With DFT (PBEsol), we obtain for monoclinic Co2Ge3 (cobalt germanide) (C2/c, No. 15) a computed E_g of 0.00 eV. With DFT (LDA), we obtain for the (100) surface plane of orthorhombic chromium monoboride (4.3 Å slab) a workfunction of 4.60 eV. Measurements on CrB (Cmcm) find a work function of 3.03 eV (298 K). With DFT (PBEsol), we obtain for orthorhombic BeSe3Te2Zn4 (Imm2, No. 44) (remark: without LO-TO splitting) a highest Γ-point phonon frequency of 481 cm-1. Calculations on a chromium dopant on a manganese site in orthorhombic lithium permanganate (LiMnO4) (Cmcm, No. 63) (Cr doping level: 25%) with DFT (PBEsol) (remark: doubtful) yield a computed largest E_g near the Fermi energy of 1.364 eV. Calculations on orthorhombic DyRu2Si2 (dysprosium ruthenium silicide) (Fmmm, No. 69) with DFT (PBEsol) yield a length of lattice vector a of 5.845 Å, a lattice parameter b of 5.846 Å, a c of 9.518 Å, a density of 8.594 g/cm3, a mean nearest-neighbor separation of 2.516 Å and an average nearest-neighbor distance around Ru (CN = 4) of 2.357 Å. With r2SCAN+SOC, we obtain for a neutral calcium vacancy defect (site 1 of 2) in trigonal ordered CaAuP0.5Sb0.5 (P3m1, No. 156) (24 atoms per supercell, pure elements as reference) (remark: doubtful: it includes the strain energy of another functional's geometry) an energy of formation of 3.33 eV. With DFT (r2SCAN), we obtain for a neutral titanium vacancy defect (13-fold site) in tetragonal Ti4MnCu intermetallic (P4/mmm, No. 123) (24 atoms per supercell, pure elements as reference) an energy of formation of 2.46 eV. Calculations on a neutral Al vacancy (site 3 of 6) in GaAl6P6As (R3m) (42-atom cell) with r2SCAN+D3(BJ) yield a total spin moment per cell of 2.921 μ_B and a highest spin magnetic moment among all atomic sites of 0.398 μ_B. With PET-OMAD-S (machine-learned potential), we obtain for a selenium dopant on a phosphorus site in hexagonal ordered Hf0.5Zr0.5As0.5P0.5 (P63mc, No. 186) (substituted fraction x = 1/8) a substitutional energy of 0.75 eV. With r2SCAN+rVV10, we obtain for the (110) surface of Ti2TaSn (P4/mmm) (9.6 Å film) a workfunction of 4.60 eV. Calculations on the (110) surface plane of tetragonal LiPdH (lithium palladium hydride) (P4/mmm, No. 123) (15.6 Å slab) with WC yield a workfunction of 3.28 eV. With hybrid DFT (HSE06), we obtain for the (010) surface plane of monoclinic MnPdTe4 (manganese palladium telluride) (C2/m, No. 12) (8.0 Å slab) a computed E_g of 0.00 eV.